Calculated properties

tetragonal Sr2NiH4 (space group I4/mmm)
functional: PBEsol0
calculated band gap E_g: 1.3 eV

orthorhombic InAl4P4Sb (space group Imm2)
functional: B1WC
calculated band gap E_g: 0.9 eV

monoclinic Mg2AgAu3Zn10 (space group Cm)
functional: r2SCAN+SOC
calculated band gap E_g: 0.0 eV

trigonal MgCd3Zn2Se6 (space group P3m1)
functional: r2SCAN
calculated band gap E_g: 1.4 eV